DFT results

Compound; Symmetry; System; Theory; Remark; Result
WMoS4; P-6m2; (0001)-plane biaxial strain: +1%; GFN1-xTB (tight binding); doubtful: it relaxed to a cell whose proportions differ from the given one's by over 8%; lowest optical-branch frequency at the BZ center (negative for an imaginary mode) 22.86 cm⁻¹
ZrCr2MoN4; P-3m1; P3m1-type order, 25% pairs of dissimilar atoms; GGA-PBEsol; doubtful: the run may have ended in a false, metastable or unconverged electronic or spin state; average volume per atom 9.3 Å3/atom
Sn3Si5; P-43m; -; GFN1-xTB (tight binding); -; average volume per atom 25.6 Å3/atom
HfSSe; P3m1; +1.5% uniaxial strain along [0001]; PBE+D3(BJ); -; "length of lattice vector a 3.653 Å; unit-cell parameter c 6.014 Å; density 6.918 g/cm³; mean NN distance 2.580 Å; shortest bond length from Hf to its first coordination sphere 2.535 Å; longest Hf–X distance (X = first-shell neighbor) 2.670 Å"